DFT results

neutral Si atom interacting with a neutral Pb atom in vacuum, Si → Pb (at rest), vs. E$_{lab}$, classical scattering on the repulsive part of V(r), lowest state found
functional: scalar-relativistic r²SCAN
remark: not checked against measurements
nuclear stopping cross section per target atom at a projectile energy of 114 eV: 101 eV Å²
nuclear stopping cross section per target atom at a projectile energy of 341 eV: 187 eV Å²
nuclear stopping cross section per target atom at a projectile energy of 1136 eV: 333 eV Å²
nuclear stopping cross section per target atom at a projectile energy of 3407 eV: 500 eV Å²

neutral Ar atom interacting with a neutral Br atom in vacuum, Ar → Br (at rest), vs. E$_{lab}$, classical scattering on the repulsive part of V(r), lowest state found
functional: scalar-relativistic r²SCAN
remark: not checked against measurements
nuclear stopping cross section per target atom at a projectile energy of 150 eV: 273 eV Å²
nuclear stopping cross section per target atom at a projectile energy of 450 eV: 478 eV Å²
nuclear stopping cross section per target atom at a projectile energy of 1500 eV: 761 eV Å²
nuclear stopping cross section per target atom at a projectile energy of 4500 eV: 1100 eV Å²

pair of neutral Hf atoms in vacuum, lowest electronic state found, classical scattering by the repulsive part of the potential, Hf striking Hf at rest, by laboratory energy
functional: scalar-relativistic r²SCAN
remark: not checked against measurements
nuclear stopping cross section per target atom at a projectile energy of 200 eV: 503 eV Å²
nuclear stopping cross section per target atom at a projectile energy of 600 eV: 1010 eV Å²
nuclear stopping cross section per target atom at a projectile energy of 2000 eV: 2060 eV Å²
nuclear stopping cross section per target atom at a projectile energy of 6000 eV: 3700 eV Å²

an isolated pair of neutral F and Cd atoms, lowest electronic state found, classical scattering by the repulsive part of the potential, Cd striking F at rest, by laboratory energy
functional: scalar-relativistic r²SCAN
remark: not checked against measurements
nuclear stopping cross section per target atom at a projectile energy of 692 eV: 532 eV Å²
nuclear stopping cross section per target atom at a projectile energy of 2075 eV: 939 eV Å²
nuclear stopping cross section per target atom at a projectile energy of 6917 eV: 1570 eV Å²
nuclear stopping cross section per target atom at a projectile energy of 20751 eV: 2180 eV Å²

neutral Fe atom interacting with a neutral Cu atom in vacuum, Fe → Cu (at rest), vs. E$_{lab}$, classical scattering on the repulsive part of V(r), lowest state found
functional: scalar-relativistic r²SCAN
remark: not checked against measurements
nuclear stopping cross section per target atom at a projectile energy of 188 eV: 305 eV Å²
nuclear stopping cross section per target atom at a projectile energy of 564 eV: 563 eV Å²
nuclear stopping cross section per target atom at a projectile energy of 1879 eV: 998 eV Å²
nuclear stopping cross section per target atom at a projectile energy of 5636 eV: 1590 eV Å²

an isolated pair of neutral Na and Xe atoms, lowest electronic state found, classical scattering by the repulsive part of the potential, Na striking Xe at rest, by laboratory energy
functional: scalar-relativistic r²SCAN
remark: not checked against measurements; the basis may hold a barely bound electron too tightly
nuclear stopping cross section per target atom at a projectile energy of 3525 eV: 470 eV Å²

neutral Si atom interacting with a neutral Co atom in vacuum, Co → Si (at rest), vs. E$_{lab}$, classical scattering on the repulsive part of V(r), lowest state found
functional: scalar-relativistic r²SCAN
remark: not checked against measurements
nuclear stopping cross section per target atom at a projectile energy of 310 eV: 381 eV Å²
nuclear stopping cross section per target atom at a projectile energy of 930 eV: 701 eV Å²
nuclear stopping cross section per target atom at a projectile energy of 3098 eV: 1150 eV Å²
nuclear stopping cross section per target atom at a projectile energy of 9295 eV: 1590 eV Å²

neutral H atom interacting with a neutral K atom in vacuum, H → K (at rest), vs. E$_{lab}$, classical scattering on the repulsive part of V(r), lowest state found
functional: scalar-relativistic r²SCAN
remark: not checked against measurements
nuclear stopping cross section per target atom at a projectile energy of 103 eV: 4.18 eV Å²
nuclear stopping cross section per target atom at a projectile energy of 308 eV: 5.18 eV Å²
nuclear stopping cross section per target atom at a projectile energy of 1026 eV: 4.86 eV Å²
nuclear stopping cross section per target atom at a projectile energy of 3077 eV: 3.78 eV Å²

an isolated pair of neutral Y and Re atoms, lowest electronic state found, classical scattering by the repulsive part of the potential, Re striking Y at rest, by laboratory energy
functional: scalar-relativistic r²SCAN
remark: not checked against measurements
nuclear stopping cross section per target atom at a projectile energy of 309 eV: 650 eV Å²
nuclear stopping cross section per target atom at a projectile energy of 928 eV: 1310 eV Å²
nuclear stopping cross section per target atom at a projectile energy of 3094 eV: 2550 eV Å²
nuclear stopping cross section per target atom at a projectile energy of 9283 eV: 4240 eV Å²

neutral F atom interacting with a neutral Xe atom in vacuum, F → Xe (at rest), vs. E$_{lab}$, classical scattering on the repulsive part of V(r), lowest state found
functional: scalar-relativistic r²SCAN
remark: not checked against measurements
nuclear stopping cross section per target atom at a projectile energy of 114 eV: 83.6 eV Å²
nuclear stopping cross section per target atom at a projectile energy of 343 eV: 154 eV Å²
nuclear stopping cross section per target atom at a projectile energy of 1145 eV: 251 eV Å²
nuclear stopping cross section per target atom at a projectile energy of 3434 eV: 349 eV Å²

an isolated pair of neutral He and Cs atoms, lowest electronic state found, classical scattering by the repulsive part of the potential, Cs striking He at rest, by laboratory energy
functional: scalar-relativistic r²SCAN
remark: not checked against measurements
nuclear stopping cross section per target atom at a projectile energy of 3420 eV: 401 eV Å²
nuclear stopping cross section per target atom at a projectile energy of 10261 eV: 588 eV Å²
nuclear stopping cross section per target atom at a projectile energy of 34205 eV: 761 eV Å²
nuclear stopping cross section per target atom at a projectile energy of 102614 eV: 849 eV Å²

neutral Si atom interacting with a neutral Br atom in vacuum, Si → Br (at rest), vs. E$_{lab}$, classical scattering on the repulsive part of V(r), lowest state found
functional: scalar-relativistic r²SCAN
remark: not checked against measurements
nuclear stopping cross section per target atom at a projectile energy of 135 eV: 190 eV Å²
nuclear stopping cross section per target atom at a projectile energy of 405 eV: 320 eV Å²
nuclear stopping cross section per target atom at a projectile energy of 1351 eV: 527 eV Å²
nuclear stopping cross section per target atom at a projectile energy of 4054 eV: 731 eV Å²